DFT results

Compound; Symmetry; Case; Method; Remark; Result
CuPt3Y2Ge4; C222, orthorhombic; platinum-site iridium (4-fold site), 1-in-9 replacement; DFT-r2SCAN; -; average DOS within approximately ±0.4 eV of the Fermi level 0.424 states/eV per atom
YCu2Ga2; P4/nmm; (100) surface, 8.1 Å film; DFT (LDA); -; WF 4.3 eV
Pd5VAs; P4/mmm, tetragonal; palladium-site zinc (11-fold site), 1-in-20 replacement; DFT-r2SCAN; -; "average DOS within approximately ±0.4 eV of the Fermi level 0.540 states/eV per atom; near-EF spin polarization 49.38 %; total spin magnetic moment of the cell 9.369 μ_B; largest local spin magnetic moment μ_spin 2.176 μ_B"
Cd6SSeTe4; Cm, monoclinic; neutral vacancy on the tellurium sublattice (site 2 of 4), 24-atom supercell, referenced to the pure elements; WC; doubtful: it includes the strain energy of another functional's geometry; defect formation energy 2.4 eV